Computed values

gaseous FeCpH, name: (cyclopentadienyl)hydridoiron; ωB97M-V//ωB97X-D3(BJ); Fe 3d contribution to the orbital from which the electron is removed in vertical ionisation 97 %; rms radius of the orbital vacated by ionization without geometry relaxation 0.8 Å
gaseous FeH(CO), name: carbonylhydridoiron; ωB97M-V//ωB97X-D3(BJ); Fe 3d contribution to the orbital from which the electron is removed in vertical ionisation 81 %; C 2p contribution to the orbital from which the electron is removed in vertical ionisation 9 %; O 2p contribution to the orbital from which the electron is removed in vertical ionisation 8 %; rms radius of the orbital vacated by ionization without geometry relaxation 1.2 Å
gaseous Fe(CO)5, name: pentacarbonyliron; ωB97M-V//ωB97X-D3(BJ); Fe 3d contribution to the orbital from which the electron is removed in vertical ionisation 60 %; C 2p contribution to the orbital from which the electron is removed in vertical ionisation 19 %; O 2p contribution to the orbital from which the electron is removed in vertical ionisation 15 %; rms radius of the orbital vacated by ionization without geometry relaxation 1.5 Å
gaseous FeCpCl(CO), name: carbonylchloro(cyclopentadienyl)iron; ωB97M-V//ωB97X-D3(BJ) (remark: a ground state's spin is unsure); Fe 3d contribution to the orbital from which the electron is removed in vertical ionisation 80 %; Cl 3p contribution to the orbital from which the electron is removed in vertical ionisation 12 %; rms radius of the orbital vacated by ionization without geometry relaxation 1.3 Å
gaseous FeCpEt(CO), name: carbonyl(cyclopentadienyl)(ethyl)iron; ωB97M-V//ωB97X-D3(BJ) (remark: a ground state's spin is unsure); Fe 3d contribution to the orbital from which the electron is removed in vertical ionisation 87 %; C 2p contribution to the orbital from which the electron is removed in vertical ionisation 8 %; rms radius of the orbital vacated by ionization without geometry relaxation 1.1 Å
gaseous Fe(C2H4)(CO)4, name: tetracarbonyl(ethylene)iron; ωB97M-V//ωB97X-D3(BJ); Fe 3d contribution to the orbital from which the electron is removed in vertical ionisation 56 %; C 2p contribution to the orbital from which the electron is removed in vertical ionisation 29 %; O 2p contribution to the orbital from which the electron is removed in vertical ionisation 9 %; rms radius of the orbital vacated by ionization without geometry relaxation 1.6 Å